Computed values

Calculations on triclinic TaVO5 (P-1) with HSE06 yield a frequency of the highest optical mode at Γ in the computed cell of 1004 cm⁻¹ and an excess enthalpy over a mechanical mixture of C2/c Ta2O5 and C2/c V2O5 of 22.76 meV per atom.